Simulation summary

triclinic ordered NbWS3.5Te0.5 in P1, No. 1, neutral Nb monovacancy (V(Nb)) (4-fold site), 24-atom simulation cell by r2SCAN+D3(BJ) → mean outward NN displacement Δr around the defect -0.114 Å, maximum host-atom displacement 0.442 Å
trigonal Hf3Ni4Si2 in P31m, No. 157, neutral Hf monovacancy (V(Hf)), 27-atom simulation cell by r2SCAN → mean outward NN displacement Δr around the defect -0.051 Å, maximum host-atom displacement 0.412 Å
monoclinic NiPt in C2/m, No. 12, neutral Ni monovacancy (V(Ni)) (next to 4 Ni and 8 Pt), 32-atom simulation cell by r2SCAN → mean outward NN displacement Δr around the defect -0.009 Å, maximum host-atom displacement 0.036 Å
tetragonal TiNb2Sn in P42/mmc, No. 131, neutral Ti monovacancy (V(Ti)), 32-atom simulation cell by r2SCAN → mean outward NN displacement Δr around the defect 0.012 Å, maximum host-atom displacement 0.158 Å
GaAl5As2Sb4 in P3m1, neutral As-on-Sb antisite (site 4 of 4), 48-atom cell by r2SCAN → mean outward NN displacement Δr around the defect -0.132 Å, maximum host-atom displacement 0.141 Å
rhombohedral TiV7 in R-3m, No. 166, neutral vanadium monovacancy (v(V)) (next to 1 Ti and 13 V), 32-atom simulation cell by r2SCAN → mean outward NN displacement Δr around the defect -0.053 Å, maximum host-atom displacement 0.457 Å
tetragonal Mg4YPt2 in P42/mnm, No. 136, neutral Pt monovacancy (V(Pt)), 28-atom simulation cell by r2SCAN → mean outward NN displacement Δr around the defect 0.012 Å, maximum host-atom displacement 0.297 Å
Mo7Ag in P4/mmm, neutral Mo-on-Ag antisite, 32-atom cell by r2SCAN (remark: doubtful: a label or description may not fit the structure that was computed) → mean outward NN displacement Δr around the defect -0.031 Å
hexagonal MgNi in P63/mmc, No. 194, neutral Ni monovacancy (V(Ni)), 36-atom simulation cell by r2SCAN → mean outward NN displacement Δr around the defect 0.009 Å, maximum host-atom displacement 0.215 Å
HfTiSe3Te in Pm, neutral Se vacancy (site 1 of 3), 24-atom cell by r2SCAN+D3(BJ) → mean outward NN displacement Δr around the defect 0.359 Å, maximum host-atom displacement 0.404 Å
monoclinic SnPt2S2Se4 in C2/m, No. 12, neutral Sn on the Pt site (Sn(Pt)), 27-atom simulation cell by r2SCAN+rVV10 → mean outward NN displacement Δr around the defect 0.167 Å, maximum host-atom displacement 0.198 Å
tetragonal YTe2 in P4/nmm, No. 129, neutral Te monovacancy (V(Te)) (5-fold site), 24-atom simulation cell by r2SCAN → mean outward NN displacement Δr around the defect 0.184 Å, maximum host-atom displacement 0.197 Å